Computed values

Crystal  Space group  System  Method  Calculated energy gap [eV]
Cs2PtI2Br2  Pmm2  -  WC  1.56
La3ScZn4  P4/mmm  (1 1 0) slab, film 9.8 angstroms in thickness  HSE03  0.00
ordered In0.6Ga0.4As0.6Sb0.4  Imm2  (1 0 0) slab, film 4.3 angstroms in thickness  HISS  1.47
TiWB2  Pmc2_1  -  HISS  0.00
Co2PdNi6  C2/m  (0 0 1) slab, film 14.2 angstroms in thickness  HSE06  0.00
La4InTe3  I4/mmm  (1 0 0) slab, film 12.8 angstroms in thickness  r2SCAN+SOC  0.00
Pt2Al3  C2/m  -  HSE06  0.00
Ag2GeSTe2  Cmc2_1  (1 0 0) slab, film 6.5 angstroms in thickness  PBEsol  0.76
Pb12S10TeSe  C2/m  -  HSE06  0.89
CaAuAl2  Cmcm  (0 0 1) slab, film 7.0 angstroms in thickness  HSEsol  0.00
TaRh3  P6_3/mmc  (0001) slab, film 6.6 angstroms in thickness  r2SCAN+D3(BJ)  0.00
Ag2CuAl2  R3m  (11-20) slab, film 4.3 angstroms in thickness  HISS  0.00
BeHg2S3  Cmc2_1  -  HSE06  1.85
CaPt3Al2  P6/mmm  -  HSEsol  0.00
NbSeTe  R3m  two-dimensional (2D) nanosheet, 3-layer  LDA  0.00
VTiSi4  F222  (1 1 0) slab, film 8.1 angstroms in thickness  PBEsol  0.00